ScTiCo2Sb2 (space group Pmn21) by r2SCAN → Curie–Weiss θ 15 K
orthorhombic V2Ru3Si (space group Cmmm, orthorhombic) by r2SCAN + spin-orbit coupling → magnetocrystalline anisotropy coefficient 0.018 MJ/m³, MAE 0.0059 meV per magnetic atom
Ti2FePt2CuAl2 (space group P-4m2) by r2SCAN + spin-orbit coupling → magnetocrystalline anisotropy coefficient -0.22 MJ/m³, MAE -0.16 meV per magnetic atom
tetragonal FeRuRh2 (space group P4/mmm, tetragonal) by r2SCAN + spin-orbit coupling → magnetocrystalline anisotropy coefficient -2.13 MJ/m³, MAE -0.71 meV per magnetic atom